Computed values

[WC] TiF3, 2D slab, +2% biaxial strain in its plane: work function φ = 4.74 eV